DFT results

Formula; Symmetry; Case; Theory; Result
CaPdAuAg; #119; -; PBEsol; "electronic DOS in a window of about ±0.2 eV centered on the Fermi energy 0.260 states/eV per atom; avg. Fermi velocity vF 8.602 10⁵ m/s; Voigt–Reuss–Hill shear modulus 38.13 GPa; Hill Young's modulus EH 101.4 GPa; elastic stiffness constant C11 128.4 GPa; elastic stiffness constant C12 80.75 GPa"
ZnAl2B6; #191; on the lattice of MgAl2B6; rSCAN; electronic DOS in a window of about ±0.2 eV centered on the Fermi energy 0.091 states/eV per atom
Ba2MgIn3; #8; +1.5% biaxial strain in the (001) plane; HISS; "electronic DOS in a window of about ±0.2 eV centered on the Fermi energy 0.412 states/eV per atom; E(ε) − E(0) 3.451 meV atom⁻¹; direction-averaged in-plane stress σip (positive for tension) 1.056 GPa"
BaPtBiO6; #149; +1% uniaxial strain along [11-20], other dimensions held; PBEsol; "electronic DOS in a window of about ±0.2 eV centered on the Fermi energy 0.829 states/eV per atom; E(ε) − E(0) 0.805 meV atom⁻¹; axial stress under uniaxial loading (tensile positive) 1.579 GPa"
Hf2Al; #189; -; r²SCAN; electronic DOS in a window of about ±0.2 eV centered on the Fermi energy 0.517 states/eV per atom
CaZnAg4; #216; -; rSCAN; electronic DOS in a window of about ±0.2 eV centered on the Fermi energy 0.476 states/eV per atom
Zr4PdAg; #65; -; PBEsol; "electronic DOS in a window of about ±0.2 eV centered on the Fermi energy 0.561 states/eV per atom; Voigt–Reuss–Hill shear modulus 43.60 GPa; Hill Young's modulus EH 117.1 GPa; isotropic Poisson ratio (VRH) 0.343; aggregate compressional wave velocity VP 4.767 km s⁻¹; speed of sound (shear waves, polycrystal) 2.333 km s⁻¹"
BaAuCuGe2; #119; -; SCAN+rVV10; electronic DOS in a window of about ±0.2 eV centered on the Fermi energy 0.359 states/eV per atom
Au3AsSe4; #215; -; PBEsol; "electronic DOS in a window of about ±0.2 eV centered on the Fermi energy 0.551 states/eV per atom; Voigt–Reuss–Hill shear modulus 9.22 GPa; Hill Young's modulus EH 26.51 GPa; elastic stiffness constant C11 76.45 GPa; elastic stiffness constant C12 67.61 GPa; elastic stiffness constant C44 15.02 GPa"
CaMgSi2Al; I-4m2; -; LDA; electronic DOS in a window of about ±0.2 eV centered on the Fermi energy 0.391 states/eV per atom
Y3Zn; #123; -; PBEsol; "electronic DOS in a window of about ±0.2 eV centered on the Fermi energy 1.219 states/eV per atom; avg. Fermi velocity vF 2.511 10⁵ m/s; Voigt–Reuss–Hill shear modulus 30.47 GPa; Hill Young's modulus EH 75.72 GPa; elastic stiffness constant C11 88.32 GPa; elastic stiffness constant C12 26.75 GPa"
PtAgCu; #156; -; AM05; "electronic DOS in a window of about ±0.2 eV centered on the Fermi energy 0.362 states/eV per atom; avg. Fermi velocity vF 8.356 10⁵ m/s"
ScPtPdIn; F-43m; -3.6% biaxial strain in the (111) plane, other dimensions held; r2SCAN+SOC; "electronic DOS in a window of about ±0.2 eV centered on the Fermi energy 0.430 states/eV per atom; avg. Fermi velocity vF 6.876 10⁵ m/s; E(ε) − E(0) 54.11 meV atom⁻¹; direction-averaged in-plane stress σip (positive for tension) -15.19 GPa"
NiCu2; #164; -; HSE06; "electronic DOS in a window of about ±0.2 eV centered on the Fermi energy 0.405 states/eV per atom; avg. Fermi velocity vF 6.950 10⁵ m/s"
C15 LaNi2; #227; -; PBEsol+SOC; electronic DOS in a window of about ±0.2 eV centered on the Fermi energy 0.595 states/eV per atom
ScAgCuIn; #216; +2% biaxial strain in the (001) plane; LDA; "electronic DOS in a window of about ±0.2 eV centered on the Fermi energy 0.397 states/eV per atom; avg. Fermi velocity vF 5.848 10⁵ m/s"
HgBe3S2Te2; #156; -; PBEsol; electronic DOS in a window of about ±0.2 eV centered on the Fermi energy 0.233 states/eV per atom
Hf2ZrTiN4; #187; -; AM05; electronic DOS in a window of about ±0.2 eV centered on the Fermi energy 0.271 states/eV per atom
BaHgAsH; #129; -1.5% biaxial strain in the (001) plane, other dimensions held; LDA; "electronic DOS in a window of about ±0.2 eV centered on the Fermi energy 0.117 states/eV per atom; E(ε) − E(0) 4.061 meV atom⁻¹; direction-averaged in-plane stress σip (positive for tension) -2.009 GPa"
γ-titanium aluminide; -; -2% uniaxial strain along [001]; r2SCAN+rVV10; "electronic DOS in a window of about ±0.2 eV centered on the Fermi energy 0.804 states/eV per atom; avg. Fermi velocity vF 4.062 10⁵ m/s; E(ε) − E(0) 2.725 meV atom⁻¹; axial stress under uniaxial loading (tensile positive) -2.484 GPa"
Ti2InC; #194; +3.6% biaxial strain in the (10-10) plane; r2SCAN+rVV10; electronic DOS in a window of about ±0.2 eV centered on the Fermi energy 0.315 states/eV per atom
Ag8Al; #139; -1.5% biaxial strain in the (110) plane; r2SCAN+SOC; "electronic DOS in a window of about ±0.2 eV centered on the Fermi energy 0.262 states/eV per atom; E(ε) − E(0) 2.746 meV atom⁻¹; direction-averaged in-plane stress σip (positive for tension) -1.610 GPa"
Ti5NbRh2; #115; -; PBEsol; "electronic DOS in a window of about ±0.2 eV centered on the Fermi energy 1.311 states/eV per atom; Voigt–Reuss–Hill shear modulus 30.07 GPa; Hill Young's modulus EH 85.22 GPa; elastic stiffness constant C11 229.1 GPa; elastic stiffness constant C12 129.8 GPa; elastic stiffness constant C13 141.7 GPa"
CoTeI; #59; -; rVV10; electronic DOS in a window of about ±0.2 eV centered on the Fermi energy 0.530 states/eV per atom